DFT results

Formula; System; Theory; Remark; Result
nonpolar o-phase (Pbcn) ZrO2 (011) film with 7 layers of metal ions and vacuum on both sides; indices in the a, b, c = 5.0, 5.6, 5.2 Å setting, adsorbate-free; HSE06 on r²SCAN+rVV10 geometries; "not checked against measurements; the Pbcn crystal isn't quite a minimum; it may have no barrier to the lower form; only metastable; the k-mesh can miss a band edge"; electron affinity (from the bulk band edge, mean of both faces) 0.87 eV
a free-standing (011) film of 8 cation layers cut from polar orthorhombic (Pca21) Hf0.5Zr0.5O2; polar axis c, Hf and Zr in alternate planes, with 1 × (O replaced by NH) on each face per 37 Å² cell; HSE06 on r²SCAN+rVV10 geometries; "not checked against measurements; it may have no barrier to the lower form; sensitive to the arrangement of H; only metastable; the k-mesh can miss a band edge"; "electron affinity (from the bulk band edge, polarization's positive face) 0.51 eV; electron affinity (from the bulk band edge, polarization's negative face) 1.72 eV"
a free-standing (111) film of 5 cation layers cut from non-polar orthorhombic (Pbcn) HfO2; indexed on a 4.9 × 5.7 × 5.2 Å cell, at -3% biaxial strain, bare; one-shot HSE06 on r²SCAN+rVV10 orbitals and geometries; "not checked against measurements; it may have no barrier to the lower form; only metastable; the k-mesh can miss a band edge"; "electron affinity (from the bulk band edge, face with the higher vacuum level) 2.14 eV; electron affinity (from the bulk band edge, face with the lower vacuum level) 1.39 eV"
isolated slab of 5 cation layers cleaved from bulk Fm-3m fluorite CeO2 parallel to (111); adsorbate: O as peroxide, atoms added per face per cell: 2, cell area: 51 Å²; one-shot HSE06 on r²SCAN+rVV10 orbitals and geometries; "not checked against measurements; one-shot gaps come out too wide in this compound; the k-mesh can miss a band edge"; "electron affinity (mean of both faces) 3.57 eV; calculated band gap (counting any surface states) 3.88 eV"
free-standing (001)-cut slab of Pbca TiO2 (brookite) containing 6 layers of metal atoms; 9.2 × 5.4 × 5.1 Å cell setting, each surface with 1 × (2 N in place of 3 O) per 50 Å² cell; r²SCAN+rVV10; "not checked against measurements; the k-mesh can miss a band edge"; electron affinity (from the bulk band edge, mean of both faces) 4.68 eV